Computed values

With PBEsol+DMFT, we obtain for Sn2Rh in I4/mcm (-2% isotropic strain within the (110) plane) a maximum PM-phase persistent d-shell moment of 0.024 μ_B, a max. instantaneous d moment of 1.153 μ_B and a quasiparticle mass renormalization of 1.055.

Calculations on NiCo in Pm-3m with PBEsol+DMFT yield a maximum PM-phase persistent d-shell moment of 1.450 μ_B, a max. instantaneous d moment of 1.794 μ_B and a quasiparticle mass renormalization of 4.547.

Calculations on MoFeSr2O6 in I4/m with PBEsol+DMFT yield a maximum PM-phase persistent d-shell moment of 4.695 μ_B and a max. instantaneous d moment of 4.726 μ_B.

With PBEsol+DMFT, we obtain for CoRh2 in C2/m (under uniaxial strain of +1.5% in the [010] direction, other dimensions fixed) a maximum PM-phase persistent d-shell moment of 1.012 μ_B, a max. instantaneous d moment of 1.750 μ_B and a quasiparticle mass renormalization of 1.957.

With PBEsol+DMFT, we obtain for CrPb2 in P6222 a maximum PM-phase persistent d-shell moment of 4.625 μ_B and a max. instantaneous d moment of 4.670 μ_B.

With PBEsol+DMFT, we obtain for TlFe5 in P4/mmm a maximum PM-phase persistent d-shell moment of 1.994 μ_B and a max. instantaneous d moment of 2.444 μ_B.

With PBEsol+DMFT, we obtain for Al2Co3 in P4/mmm (+1.5% isotropic strain within the (001) plane) a maximum PM-phase persistent d-shell moment of 1.559 μ_B and a max. instantaneous d moment of 1.860 μ_B.

With PBEsol+DMFT, we obtain for AgFe8 in I4/mmm (-3.6% (001) biaxial strain, out-of-plane dimension fixed) a maximum PM-phase persistent d-shell moment of 1.687 μ_B and a max. instantaneous d moment of 2.290 μ_B.

With PBEsol+DMFT, we obtain for CoFeLa in Imma (at the lattice parameters of ScFeCo) a maximum PM-phase persistent d-shell moment of 1.277 μ_B, a max. instantaneous d moment of 2.090 μ_B and a quasiparticle mass renormalization of 2.315.

With PBEsol+DMFT, we obtain for B3 TiN a maximum PM-phase persistent d-shell moment of 0.040 μ_B, a max. instantaneous d moment of 1.404 μ_B and a quasiparticle mass renormalization of 1.150.

With PBEsol+DMFT, we obtain for Sn2CoFe4 in R-3m (under 12 GPa pressure) a maximum PM-phase persistent d-shell moment of 2.119 μ_B and a max. instantaneous d moment of 2.470 μ_B.

With PBEsol+DMFT, we obtain for Co2LaGe2 in I4/mmm a maximum PM-phase persistent d-shell moment of 0.279 μ_B, a max. instantaneous d moment of 1.435 μ_B and a quasiparticle mass renormalization of 1.409.

Calculations on Ni3PtRu2Mn2 in C2/m (at the lattice parameters of Mn2Fe2PtNi3) with PBEsol+DMFT yield a maximum PM-phase persistent d-shell moment of 3.183 μ_B and a max. instantaneous d moment of 3.430 μ_B.

With PBEsol+DMFT, we obtain for PtRuGe2Si2 in R-3m a maximum PM-phase persistent d-shell moment of 0.072 μ_B, a max. instantaneous d moment of 1.393 μ_B and a quasiparticle mass renormalization of 1.050.

With PBEsol+DMFT, we obtain for NiFe4Ti5 in P4/mmm a maximum PM-phase persistent d-shell moment of 0.219 μ_B, a max. instantaneous d moment of 1.681 μ_B and a quasiparticle mass renormalization of 1.323.

Calculations on Ga5FeY3 in P-62m with PBEsol+DMFT yield a maximum PM-phase persistent d-shell moment of 1.480 μ_B, a max. instantaneous d moment of 2.120 μ_B and a quasiparticle mass renormalization of 2.337.